DFT results

Compound	Space group	Method	E_f [eV/atom]
NbTi₄C₄	I4/m	DFT (r2SCAN)	-0.88
Bi₂Cs₂O₅	Imma	hybrid DFT (HSE06)	-1.03
Ti₃Se₂S₄	P3m1	r²SCAN+D4	-1.45
In₂AgSbTe₂	I4̄m2	HSE06+D3	-0.23
PtSc₂Ge	Amm2	DFT (r2SCAN)	-1.13
Al₂Pd₅Gd	I4/mmm	DFT (r2SCAN)	-0.93
Heusler MnNi₂Ge	-	DFT (r2SCAN)	-0.29
TiZrPb₂O₆	P4mm	r²SCAN+rVV10	-2.68
AlLa₂Te	C2/m	DFT (r2SCAN)	-0.96
Sn₂Te₃	Pnma	HSEsol	-0.17
KCuThS3	Cmcm	DFT (r2SCAN)	-1.70
Mg4ZnSe5	R3m	DFT (r2SCAN)	-1.34
AgAl5S8	F-43m	DFT (r2SCAN)	-1.12
Co₆Fe₅TiDy	Imm2	DFT (r2SCAN)	-0.11
Sc2Zr3N4	R-3m	DFT (r2SCAN)	-1.82
chalcopyrite AlCuSe₂	-	DFT (r2SCAN)	-0.76
Sc5GeSe5	C2/m	DFT (r2SCAN)	-1.79
In₆IrBa	Immm	DFT (r2SCAN)	-0.37
ScAl3N4	Cm	DFT (r2SCAN)	-1.61
CuZr₂Sb₃	P4̄m2	DFT (r2SCAN)	-0.39
PdSmKO₃	C2/m	hybrid DFT (HSE06)	-2.06
Cu₂ZrSc₃	Fd3̄m	r²SCAN+rVV10	-0.17
MnZnF₆	R3̄	r²SCAN+U	-2.58
DyPtSi	Pnma	DFT (r2SCAN)	-1.29